DFT results

Q: What does HSE give for C on O's site next to N on O's site in α-Al2O3 (space group R-3c) (charge +2, spin 1/2, about C1 symmetry, nucleus: Al with 5 O at 1.82 to 2.01 Å and 1 N at 2.25 Å, 3.17 Å from the atom with the most spin) (remark: the isotropic part lacks core polarization)?
A: The a_iso(²⁷Al) is 16.4 MHz and the axial part b of the aluminum-27 hyperfine interaction (A∥ = A_iso + 2b) is 2.53 MHz.

Task: estimate the r2SCAN on HSE06 geometries result for the complex formed by a vacant aluminum site and an oxygen atom occupying a nitrogen lattice site (Va_Al–O_N) in wurtzite aluminum nitride (space group P6₃mc, no. 186) (charge 0, spin 1, about Cs symmetry, nucleus: Al with 4 N at 1.87 to 1.89 Å, 1.87 Å from the atom with the most spin, mean of 2 alike, the higher in isotropic coupling's size of 2 such) (remark: the isotropic part lacks core polarization).
Answer: a_iso(²⁷Al) -13.8 MHz and axial part b of the aluminum-27 hyperfine interaction (A∥ = A_iso + 2b) 0.51 MHz

Task: estimate the HSE result for an aluminum atom occupying a silicon lattice site (Al_Si) in alpha-quartz silica (space group P3₂21, no. 154) (charge +1, spin 1, about C2 symmetry, nucleus: Al with 4 O at 1.67 to 1.80 Å, part of the defect, 1.8 Å from the atom with the most spin) (remark: HSE06, which gave the structure, may spread the hole too far; the isotropic part lacks core polarization).
Answer: a_iso(²⁷Al) -26.2 MHz and axial part b of the aluminum-27 hyperfine interaction (A∥ = A_iso + 2b) -0.75 MHz

Q: What does r2SCAN on HSE06 geometries give for Al on Si's site next to interstitial H in β-Si3N4 (space group P63/m) (charge -1, spin 1/2, about Cs symmetry, nucleus: Al with 4 N at 1.83 to 1.84 Å, part of the defect, 2.59 Å from the atom with the most spin) (remark: this charge is never the stable one; the isotropic part lacks core polarization)?
A: The a_iso(²⁷Al) is -0.45 MHz and the axial part b of the aluminum-27 hyperfine interaction (A∥ = A_iso + 2b) is 0.52 MHz.